First-principles data

HSE06 on r2SCAN geometries gives an O atom (bonded to 2 Ga and 1 Zn; 3.99 Å from the defect) at interstitial H (charge +1; as a hydroxyl; nearest metals Ga at 2.3 Å, Ga at 2.5 Å, In at 3.2 Å, Ga at 3.4 Å and In at 3.5 Å) in a-InGaZnO$_4$ (cooling rate 270 K/ps) (remark: such values missed their lab check; a learned potential made the glass; includes a lasting rearrangement of the glass) a ¹⁷O quadrupolar coupling constant C_Q of 6.24 MHz.